Computed values

We ran r2SCAN ΔSCF on r2SCAN+rVV10 geometries on an F atom (bonded to Si of the surface; one of 2 alike) of reacted ClF3 (split into ClF (with no bond to the surface) and 2 × F (on Si)) on H/Si(111) (1 ML, one H on each top Si) (coverage 0.87 per nm²) (remark: other products may be lower) and found that its F 1s core-level binding energy (CLBE, from the surface's pre-adsorption vacuum level, aligned to one measured peak) is 690.12 eV.
When the reaction RuCp(CO)2* → RuCp(CO)* + CO* on Ru(0001) is calculated with r2SCAN+rVV10//rev-vdW-DF2 (remark: this method puts whole depositions too far uphill), the ΔE of reaction with adsorbates at infinite separation is -0.04 eV.